Computed values

polar orthorhombic (Pca21) Hf₀.₅Zr₀.₅O₂ with Y on 6.25% of the cation sites and F on 3.12% of the anion sites, σ = 0, single SQS configuration, Hf₁₅Zr₁₅Y₂O₆₂F₂ by r²SCAN+rVV10 → mean static dielectric constant at fixed strain 22.4, low-frequency dielectric constant along [100], the long axis, at constant strain 19.6, static dielectric constant along b at fixed strain 23.8, static dielectric constant parallel to the polarization axis c at constant strain 23.7
cubic Y2O3 [Ia-3], interstitial O, in its lowest form at each charge by DD-r²SCAN (remark: the supercell may bias an open shell's anisotropy; not checked against measurements) → lowest (most negative or least positive) strain derivative of the formation energy among defect orientations, (001) biaxial tension, charge state +1, Fermi level at the valence band maximum -101 meV/%, upper bound over defect orientations of the formation energy change per unit tensile biaxial strain in the (001) plane, charge +1, Fermi level at VBM -50 meV/%, strain sensitivity of the defect formation energy under [110] uniaxial tensile stress, signed minimum over orientations (q = +1, Fermi level at VBM) -81 meV/%, max. dE_f/dε over orientations (uniaxial stress ∥ [110], tensile ε > 0, q = +1, EF = E_VBM) -2 meV/%
Ge-doped polar orthorhombic ZrO₂ (Pca2₁) with Ge on 6.25% of cation sites, one Zr₃₀Ge₂O₆₄ quasi-random supercell as a single-domain (111) film, equibiaxial strain of +1%, Voigt axes set with 1 on the long axis and 3 on the polarization vector counted from the fluorite structure by LDA (remark: not checked against measurements) → piezoelectric tensor element e33 -1.94 C/m2, piezoelectric tensor element e31 -1.88 C/m2, piezoelectric tensor element e32 -2.04 C/m2, piezoelectric tensor element e15 -0.31 C/m2, piezoelectric tensor element e24 0.96 C/m2
Co at the (11-21)[1-100] symmetric tilt grain boundary in hcp Ru, substituting for Ru on the boundary plane, one solute atom per 0.84 nm² by r2SCAN (remark: this method missed its lab check) → ΔE_seg (bulk Ru substitutional reference, negative = exothermic segregation) -0.32 eV
(0001)-oriented α-Al₂O₃ with its surface hydroxylated to 15.3 bridging OH per nm², Si atom (in C6H15O3Si; bonded to 3 O, and to O of the surface) of the adsorbed product of the step O-H* + Si(OEt)4 → O-Si(OEt)3* + EtOH, 0.73 nm⁻² coverage by HSE06 ΔSCF on r²SCAN+rVV10 geometries (remark: not checked against measurements; the product may have lower forms) → core-level Si 2p3/2 binding-energy shift (relative to Si bonded to 4 O in gaseous Si(OEt)4) -0.71 eV
hydrogenated amorphous silicon carbide (a-SiC:H, 42 at.% H, Si₄₀C₄₄H₆₀ cell), one HF molecule, in one cell's bottleneck (nearest atom of the empty glass 1.68 Å from its center), at the TS, where the tightest contact is H···H at 1.30 Å by r²SCAN+rVV10 (remark: the glass is a bond-switching model) → net charge of the molecule from Bader analysis -0.08 e, bond length r of the molecule 0.957 angstrom, maximum displacement magnitude among the glass matrix atoms 0.53 angstrom, strain energy of the glass network 0.27 eV
W (110), bare, reaction MoF6 → MoF5* + F* at a full inhibitor layer of aniline (bound by aniline → C6H6N* + ½ H2; 2.0 per nm²), less one molecule per cell,, 1.48 nm² supercell by optB88-vdW//r²SCAN+rVV10 (remark: not checked against measurements; other bonds change too) → energy of the adsorbed products relative to the separated reactants -5.12 eV
an isolated pair of neutral H and Li atoms, lowest electronic state found, relative to the separate atoms by scalar-relativistic PBE0 (remark: not checked against measurements) → energy relative to the separated atoms at R = 0.05 Å 691.8 eV, energy relative to the separated atoms at R = 0.07 Å 451.5 eV, energy relative to the separated atoms at R = 0.1 Å 277.0 eV, energy relative to the separated atoms at R = 0.125 Å 199.6 eV, energy relative to the separated atoms at R = 0.15 Å 150.7 eV, energy relative to the separated atoms at R = 0.2 Å 94.66 eV